compound	method	remark	result
K₂SO₄(001) covered by ThTe(110)	r2SCAN+rVV10	this method failed a lab check: work of separation	separation work 0.559 J/m²
NbIr₃(100) covered by Au(100)	r2SCAN+rVV10	-	separation work 4.02 J/m²; shortest interatomic distance across the interface 2.72 Å; work function difference (Au minus NbIr₃) 0.0828 eV
Ge(111) covered by CaH₂(100), lattice match 3	r2SCAN+rVV10	-	separation work 1.24 J/m²; shortest interatomic distance across the interface 1.57 Å; dipole potential step across the interface -1.16 eV
Ti₅Si₃(10-10) covered by TiGa₃(112)	r2SCAN+rVV10	-	separation work 3.64 J/m²; shortest interatomic distance across the interface 2.40 Å; work function difference (TiGa₃ minus Ti₅Si₃) 0.626 eV
LaSe(100) covered by NbIr₃(100)	r2SCAN+rVV10	-	separation work 2.81 J/m²; shortest interatomic distance across the interface 2.56 Å; work function difference (NbIr₃ minus LaSe) 2.67 eV
F-43m NbFeSb(110) on F-43m InP(110)	r2SCAN+rVV10	-	separation work 2.51 J/m²; shortest interatomic distance across the interface 2.21 Å; dipole potential step across the interface -0.0969 eV
Zn₂SnO₄(100) [spinel (110)] covered by NaInSe₂(10-14), lattice match 2	r2SCAN+rVV10	-	separation work 1.15 J/m²; shortest interatomic distance across the interface 2.26 Å; dipole potential step across the interface 0.211 eV
KZnF₃(100) covered by CuCrO₂(1-102)	r2SCAN+rVV10	-	separation work 1.50 J/m²; shortest interatomic distance across the interface 1.91 Å; dipole potential step across the interface 0.910 eV